PBE predicts that Zr3GeO8 in Pmmm (+3% uniaxial strain along [010], other dimensions held) has an electron effective mass of 0.32 m_0.
r2SCAN+D3(BJ) gives Zn5SSe2Te2 in R3m a calculated bandgap energy of 0.91 eV.
LDA predicts that Pb2SnCd2Se5 in R3m has a volume of 24.7 Å³ per atom.
MACE-MPA-0 (machine-learned potential) gives Nb5CN4 in P-6m2 a shear modulus (VRH average) of 140.3 GPa, a Young's modulus (Voigt–Reuss–Hill average) of 372.5 GPa, a second-order elastic constant C11 of 579.6 GPa, a second-order elastic constant C12 of 264.1 GPa, a second-order elastic constant C13 of 221.2 GPa and a second-order elastic constant C33 of 673.9 GPa.